{"formula": "Co", "sg": "Fm-3m", "case": "brittle cleavage parallel to the (111) crystallographic plane, cleaved between atomic layers spaced 2.00 Å apart", "xc": "GGA-PBEsol", "decohesion energy without relaxation at a separation of 1.05 Å beyond the equilibrium interplanar spacing [J m⁻²]": 3.026, "decohesion energy without relaxation at a separation of 1.4 Å beyond the equilibrium interplanar spacing [J m⁻²]": 3.802, "decohesion energy without relaxation at a separation of 1.9 Å beyond the equilibrium interplanar spacing [J m⁻²]": 4.460, "decohesion energy without relaxation at a separation of 2.6 Å beyond the equilibrium interplanar spacing [J m⁻²]": 4.855, "decohesion energy without relaxation at a separation of 3.6 Å beyond the equilibrium interplanar spacing [J m⁻²]": 4.997, "unrelaxed W_sep at large separation [J m⁻²]": 5.020}
{"formula": "Cu", "sg": "Fm-3m", "case": "brittle cleavage along a (111) sheet of V solutes occupying Cu lattice sites, vanadium sheet concentration 4.52/nm², equivalent to 1 in every 4 primitive planar cells, neutral supercell, split at an interlayer distance of 2.06 Å", "xc": "r²SCAN", "decohesion energy without relaxation at a separation of 0.25 Å beyond the equilibrium interplanar spacing [J m⁻²]": 0.282, "decohesion energy without relaxation at a separation of 0.45 Å beyond the equilibrium interplanar spacing [J m⁻²]": 0.713, "decohesion energy without relaxation at a separation of 0.5 Å beyond the equilibrium interplanar spacing [J m⁻²]": 0.829, "decohesion energy without relaxation at a separation of 0.65 Å beyond the equilibrium interplanar spacing [J m⁻²]": 1.169, "decohesion energy without relaxation at a separation of 0.9 Å beyond the equilibrium interplanar spacing [J m⁻²]": 1.683, "decohesion energy without relaxation at a separation of 1.4 Å beyond the equilibrium interplanar spacing [J m⁻²]": 2.418}
{"formula": "Al", "sg": "Fm-3m", "case": "(111) cleavage with Be replacing Al atoms at the fracture plane, beryllium sheet concentration 3.63/nm², equivalent to 1 in every 4 primitive planar cells, neutral supercell, split at an interlayer distance of 2.30 Å", "xc": "r²SCAN", "decohesion energy without relaxation at a separation of 0.25 Å beyond the equilibrium interplanar spacing [J m⁻²]": 0.176, "decohesion energy without relaxation at a separation of 0.45 Å beyond the equilibrium interplanar spacing [J m⁻²]": 0.451, "decohesion energy without relaxation at a separation of 0.51 Å beyond the equilibrium interplanar spacing [J m⁻²]": 0.540, "decohesion energy without relaxation at a separation of 0.65 Å beyond the equilibrium interplanar spacing [J m⁻²]": 0.746, "decohesion energy without relaxation at a separation of 0.9 Å beyond the equilibrium interplanar spacing [J m⁻²]": 1.074, "decohesion energy without relaxation at a separation of 1.4 Å beyond the equilibrium interplanar spacing [J m⁻²]": 1.519}
{"formula": "Si", "sg": "Fd-3m", "case": "(100) cleavage with Bi replacing Si atoms at the fracture plane, bismuth sheet concentration 1.69/nm², equivalent to 1 in every 4 primitive planar cells, neutral supercell, split at an interlayer distance of 1.36 Å", "xc": "r²SCAN", "decohesion energy without relaxation at a separation of 0.25 Å beyond the equilibrium interplanar spacing [J m⁻²]": 0.252, "decohesion energy without relaxation at a separation of 0.45 Å beyond the equilibrium interplanar spacing [J m⁻²]": 0.734, "decohesion energy without relaxation at a separation of 0.54 Å beyond the equilibrium interplanar spacing [J m⁻²]": 0.995, "decohesion energy without relaxation at a separation of 0.65 Å beyond the equilibrium interplanar spacing [J m⁻²]": 1.312, "decohesion energy without relaxation at a separation of 0.9 Å beyond the equilibrium interplanar spacing [J m⁻²]": 1.963, "decohesion energy without relaxation at a separation of 1.4 Å beyond the equilibrium interplanar spacing [J m⁻²]": 2.885}
{"formula": "ZnS", "sg": "F-43m", "case": "brittle cleavage parallel to the (110) crystallographic plane, both surfaces Zn–S terminated, initial interplanar distance 1.91 Å at the cleavage plane", "xc": "r²SCAN", "decohesion energy without relaxation at a separation of 1.05 Å beyond the equilibrium interplanar spacing [J m⁻²]": 1.151, "decohesion energy without relaxation at a separation of 1.4 Å beyond the equilibrium interplanar spacing [J m⁻²]": 1.434, "decohesion energy without relaxation at a separation of 1.9 Å beyond the equilibrium interplanar spacing [J m⁻²]": 1.668, "decohesion energy without relaxation at a separation of 2.6 Å beyond the equilibrium interplanar spacing [J m⁻²]": 1.813, "decohesion energy without relaxation at a separation of 3.6 Å beyond the equilibrium interplanar spacing [J m⁻²]": 1.875, "unrelaxed W_sep at large separation [J m⁻²]": 1.893}
{"formula": "Ru", "sg": "P63/mmc", "case": "(0001) cleavage with Ti replacing Ru atoms at the fracture plane, titanium sheet concentration 3.95/nm², equivalent to 1 in every 4 primitive planar cells, neutral supercell, split at an interlayer distance of 2.13 Å", "xc": "r²SCAN", "decohesion energy without relaxation at a separation of 2.2 Å beyond the equilibrium interplanar spacing [J m⁻²]": 5.256, "unrelaxed W_sep at large separation [J m⁻²]": 5.790}
{"formula": "SiC", "sg": "F-43m", "case": "brittle cleavage parallel to the (111) crystallographic plane, complementary Si- and C-terminated surfaces, initial interplanar distance 1.89 Å at the cleavage plane", "xc": "r²SCAN", "decohesion energy without relaxation at a separation of 1.05 Å beyond the equilibrium interplanar spacing [J m⁻²]": 4.997, "decohesion energy without relaxation at a separation of 1.4 Å beyond the equilibrium interplanar spacing [J m⁻²]": 6.253, "decohesion energy without relaxation at a separation of 1.9 Å beyond the equilibrium interplanar spacing [J m⁻²]": 6.999, "decohesion energy without relaxation at a separation of 2.6 Å beyond the equilibrium interplanar spacing [J m⁻²]": 7.339, "decohesion energy without relaxation at a separation of 3.6 Å beyond the equilibrium interplanar spacing [J m⁻²]": 7.457}
{"formula": "AlN", "sg": "P63mc", "case": "(10-10) cleavage with B replacing Al atoms at the fracture plane, wurtzite, 1.62 B atoms/nm² (1 per 4 primitive surface cells), charge-neutral supercell, cleaved across an interlayer spacing of 1.79 Å, both faces terminated by Al and N", "xc": "r²SCAN", "unrelaxed W_sep at large separation [J m⁻²]": 5.903}
{"formula": "TiN", "sg": "Fm-3m", "case": "cleavage on the (111) plane, cut between atomic planes 1.22 Å apart, with N outermost on one side and Ti on the other", "xc": "r²SCAN", "remark": "r2SCAN probably overstates the clean faces' magnetism", "decohesion energy without relaxation at a separation of 1.05 Å beyond the equilibrium interplanar spacing [J m⁻²]": 5.639, "decohesion energy without relaxation at a separation of 1.4 Å beyond the equilibrium interplanar spacing [J m⁻²]": 7.394, "decohesion energy without relaxation at a separation of 1.9 Å beyond the equilibrium interplanar spacing [J m⁻²]": 8.795, "decohesion energy without relaxation at a separation of 2.6 Å beyond the equilibrium interplanar spacing [J m⁻²]": 9.703, "decohesion energy without relaxation at a separation of 3.6 Å beyond the equilibrium interplanar spacing [J m⁻²]": 10.150, "unrelaxed W_sep at large separation [J m⁻²]": 10.546}
{"formula": "Bi", "sg": "R-3m", "case": "cleavage on the (01-12) plane, A7 structure, cut between atomic planes 3.07 Å apart", "xc": "r²SCAN", "decohesion energy without relaxation at a separation of 0.15 Å beyond the equilibrium interplanar spacing [J m⁻²]": 0.030, "decohesion energy without relaxation at a separation of 0.3 Å beyond the equilibrium interplanar spacing [J m⁻²]": 0.103, "decohesion energy without relaxation at a separation of 0.45 Å beyond the equilibrium interplanar spacing [J m⁻²]": 0.195, "decohesion energy without relaxation at a separation of 0.55 Å beyond the equilibrium interplanar spacing [J m⁻²]": 0.261, "decohesion energy without relaxation at a separation of 0.6 Å beyond the equilibrium interplanar spacing [J m⁻²]": 0.294, "decohesion energy without relaxation at a separation of 0.8 Å beyond the equilibrium interplanar spacing [J m⁻²]": 0.421}
{"formula": "RuAl", "sg": "Pm-3m", "case": "brittle cleavage parallel to the (100) crystallographic plane, complementary Ru- and Al-terminated surfaces, initial interplanar distance 1.49 Å at the cleavage plane", "xc": "r²SCAN", "remark": "r2SCAN probably overstates the clean faces' magnetism", "decohesion energy without relaxation at a separation of 1.05 Å beyond the equilibrium interplanar spacing [J m⁻²]": 3.075, "decohesion energy without relaxation at a separation of 1.4 Å beyond the equilibrium interplanar spacing [J m⁻²]": 4.018, "decohesion energy without relaxation at a separation of 1.9 Å beyond the equilibrium interplanar spacing [J m⁻²]": 4.907, "decohesion energy without relaxation at a separation of 2.6 Å beyond the equilibrium interplanar spacing [J m⁻²]": 5.567, "decohesion energy without relaxation at a separation of 3.6 Å beyond the equilibrium interplanar spacing [J m⁻²]": 5.932, "unrelaxed W_sep at large separation [J m⁻²]": 6.105}
{"formula": "CaF2", "sg": "Fm-3m", "case": "brittle cleavage parallel to the (110) crystallographic plane, CaF2 prototype, layer spacing at the cut 1.92 Å, each side ending in a mixed Ca/F plane", "xc": "r²SCAN", "decohesion energy without relaxation at a separation of 1.05 Å beyond the equilibrium interplanar spacing [J m⁻²]": 1.034, "decohesion energy without relaxation at a separation of 1.4 Å beyond the equilibrium interplanar spacing [J m⁻²]": 1.286, "decohesion energy without relaxation at a separation of 1.9 Å beyond the equilibrium interplanar spacing [J m⁻²]": 1.507, "decohesion energy without relaxation at a separation of 2.6 Å beyond the equilibrium interplanar spacing [J m⁻²]": 1.647, "decohesion energy without relaxation at a separation of 3.6 Å beyond the equilibrium interplanar spacing [J m⁻²]": 1.710, "unrelaxed W_sep at large separation [J m⁻²]": 1.738}
{"formula": "AuAl2", "sg": "Fm-3m", "case": "brittle cleavage parallel to the (100) crystallographic plane, fluorite structure, cleaved between atomic planes 1.50 Å apart, one face Al-terminated and the other Au-terminated", "xc": "r²SCAN", "decohesion energy without relaxation at a separation of 0.15 Å beyond the equilibrium interplanar spacing [J m⁻²]": 0.068, "decohesion energy without relaxation at a separation of 0.3 Å beyond the equilibrium interplanar spacing [J m⁻²]": 0.202, "decohesion energy without relaxation at a separation of 0.45 Å beyond the equilibrium interplanar spacing [J m⁻²]": 0.451, "decohesion energy without relaxation at a separation of 0.6 Å beyond the equilibrium interplanar spacing [J m⁻²]": 0.741, "decohesion energy without relaxation at a separation of 0.7 Å beyond the equilibrium interplanar spacing [J m⁻²]": 0.945, "decohesion energy without relaxation at a separation of 0.8 Å beyond the equilibrium interplanar spacing [J m⁻²]": 1.148}
{"formula": "Ga2O3", "sg": "C2/m", "case": "brittle cleavage parallel to the (-111) crystallographic plane, β-Ga2O3 structure, b < c < a, β = 104°, cleaved between atomic layers 0.30 Å apart, both surfaces O-terminated", "xc": "r²SCAN", "decohesion energy without relaxation at a separation of 1.4 Å beyond the equilibrium interplanar spacing [J m⁻²]": 3.384, "decohesion energy without relaxation at a separation of 1.9 Å beyond the equilibrium interplanar spacing [J m⁻²]": 3.849, "decohesion energy without relaxation at a separation of 2.6 Å beyond the equilibrium interplanar spacing [J m⁻²]": 4.126, "decohesion energy without relaxation at a separation of 3.6 Å beyond the equilibrium interplanar spacing [J m⁻²]": 4.251, "unrelaxed W_sep at large separation [J m⁻²]": 4.298}